Simulation summary

ordered GaSe0.5S0.5 (space group No. 164) was studied in r2SCAN+rVV10, where its isotropic shear modulus μ (Hill approximation) equals 21.39 GPa, its VRH Young's modulus equals 53.07 GPa, its elastic modulus C11 equals 112.9 GPa, its elastic modulus C12 equals 29.75 GPa and its elastic modulus C13 equals 9.93 GPa.
Ni4GeSi3 (space group R3) was studied in SevenNet-0 (machine-learned potential), where its isotropic shear modulus μ (Hill approximation) equals 24.00 GPa, its VRH Young's modulus equals 68.83 GPa, its elastic modulus C11 equals 216.6 GPa, its elastic modulus C12 equals 156.5 GPa, its elastic modulus C13 equals 153.1 GPa and its elastic modulus C33 equals 199.4 GPa.
ordered Sn0.2Ge0.4Si0.4 (space group No. 8) was studied in SevenNet-0 (machine-learned potential), where its isotropic shear modulus μ (Hill approximation) equals 20.30 GPa, its VRH Young's modulus equals 54.41 GPa, its polycrystalline Poisson's ratio ν (Hill average) equals 0.340, its empirical Vickers hardness estimate equals 3.066 GPa, its polycrystalline longitudinal sound velocity equals 4.378 km/s and its transverse wave speed cT in a polycrystalline solid equals 2.156 km/s.
Within PET-OMat-S (machine-learned potential), rutile-type SiO2 is found to have an isotropic shear modulus μ (Hill approximation) of 196.2 GPa, a VRH Young's modulus of 472.3 GPa, an elastic modulus C11 of 372.4 GPa, an elastic modulus C12 of 166.2 GPa, an elastic modulus C13 of 178.7 GPa and an elastic modulus C33 of 687.7 GPa. As measured, it has a shear modulus of 220 GPa (stishovite), a Young's modulus of 536.2 GPa (stishovite), a C11 of 453 GPa (stishovite (rutile structure), 298 K), a C12 of 211 GPa (stishovite (rutile structure), 298 K), a C13 of 203 GPa (stishovite (rutile structure), 298 K) and a C33 of 775 GPa (stishovite, Brillouin scattering).
Within CHGNet 0.3.0 (machine-learned potential), ScLaBiAlO6 (space group No. 146) is found to have an isotropic shear modulus μ (Hill approximation) of 56.65 GPa, a VRH Young's modulus of 149.2 GPa, an elastic modulus C11 of 220.6 GPa, an elastic modulus C12 of 114.4 GPa, an elastic modulus C13 of 86.62 GPa and an elastic modulus C33 of 210.2 GPa.
CoPdNiSi6 (space group No. 156) was studied in MACE-MPA-0 (machine-learned potential), where its isotropic shear modulus μ (Hill approximation) equals 43.34 GPa, its VRH Young's modulus equals 119.7 GPa, its elastic modulus C11 equals 220.4 GPa, its elastic modulus C12 equals 131.4 GPa, its elastic modulus C13 equals 142.7 GPa and its elastic modulus C33 equals 241.8 GPa.
Within MACE-MPA-0 (machine-learned potential), ordered FeGe0.25Si0.75 (space group No. 146) is found to have an isotropic shear modulus μ (Hill approximation) of 117.2 GPa, a VRH Young's modulus of 286.6 GPa, an elastic modulus C11 of 331.3 GPa, an elastic modulus C12 of 103.0 GPa, an elastic modulus C13 of 91.36 GPa and an elastic modulus C33 of 318.9 GPa.
Pb3SnS2Se2 (space group No. 47) was studied in DFT (PBE), where its isotropic shear modulus μ (Hill approximation) equals 28.74 GPa, its VRH Young's modulus equals 72.31 GPa, its polycrystalline Poisson's ratio ν (Hill average) equals 0.258, its polycrystalline longitudinal sound velocity equals 3.522 km/s, its transverse wave speed cT in a polycrystalline solid equals 2.012 km/s and its Debye characteristic temperature from elastic data equals 218.8 K.
SrGa2Zn2 (space group No. 44) was studied in PET-MAD-S 1.6 (machine-learned potential), where its isotropic shear modulus μ (Hill approximation) equals 33.72 GPa and its VRH Young's modulus equals 84.18 GPa.
Cu (space group No. 225) was studied in EAM (force field), where its isotropic shear modulus μ (Hill approximation) equals 47.98 GPa, its VRH Young's modulus equals 129.0 GPa, its elastic modulus C11 equals 170.0 GPa, its elastic modulus C12 equals 121.8 GPa, its elastic modulus C44 equals 75.83 GPa and its polycrystalline Poisson's ratio ν (Hill average) equals 0.344. Experimentally, it has a shear modulus of 48 GPa (polycrystal, 293 K), a Young's modulus of 120 GPa (293 K, soft), a C11 of 168.4 GPa (single crystal, 300 K, adiabatic), a C12 of 121.4 GPa (cubic, single crystal, 298 K), a C44 of 75 GPa (single crystal, 300 K) and a Poisson's ratio of 0.343 (annealed).
Ni3Pd3Sn2 (space group No. 25) was studied in PET-OMat-S (machine-learned potential), where its isotropic shear modulus μ (Hill approximation) equals 42.03 GPa, its VRH Young's modulus equals 115.4 GPa, its polycrystalline Poisson's ratio ν (Hill average) equals 0.373, its polycrystalline longitudinal sound velocity equals 4.502 km/s, its transverse wave speed cT in a polycrystalline solid equals 2.025 km/s and its Debye characteristic temperature from elastic data equals 276.7 K.
Ta4NbW3C4 (space group Pm) was studied in MACE-MPA-0 (machine-learned potential), where its isotropic shear modulus μ (Hill approximation) equals 114.3 GPa, its VRH Young's modulus equals 303.4 GPa, its polycrystalline Poisson's ratio ν (Hill average) equals 0.327, its polycrystalline longitudinal sound velocity equals 5.496 km/s, its transverse wave speed cT in a polycrystalline solid equals 2.784 km/s and its Debye characteristic temperature from elastic data equals 392.2 K.
Within PET-OMat-S (machine-learned potential), Ta5NbC2N4 (space group No. 8) is found to have an isotropic shear modulus μ (Hill approximation) of 169.6 GPa, a VRH Young's modulus of 426.2 GPa, a polycrystalline Poisson's ratio ν (Hill average) of 0.257, a polycrystalline longitudinal sound velocity of 6.393 km/s, a transverse wave speed cT in a polycrystalline solid of 3.657 km/s and a Debye characteristic temperature from elastic data of 531.9 K.
Within SevenNet-l3i5 (machine-learned potential), Li2TaNbO6 (space group No. 148) is found to have an isotropic shear modulus μ (Hill approximation) of 85.06 GPa, a VRH Young's modulus of 211.6 GPa, an elastic modulus C11 of 244.7 GPa, an elastic modulus C12 of 58.95 GPa, an elastic modulus C13 of 97.71 GPa and an elastic modulus C33 of 244.4 GPa.
Within MACE-MPA-0 (machine-learned potential), ZrCu2Al (space group No. 225) (on the lattice of ZrCu2Cd) is found to have an isotropic shear modulus μ (Hill approximation) of 50.61 GPa, a VRH Young's modulus of 128.1 GPa, an elastic modulus C11 of 141.2 GPa, an elastic modulus C12 of 65.87 GPa, an elastic modulus C44 of 61.68 GPa and a polycrystalline Poisson's ratio ν (Hill average) of 0.265.
Within PET-OMat-S (machine-learned potential), YGa2AlN4 (space group Pm) is found to have an isotropic shear modulus μ (Hill approximation) of 66.15 GPa and a VRH Young's modulus of 172.2 GPa.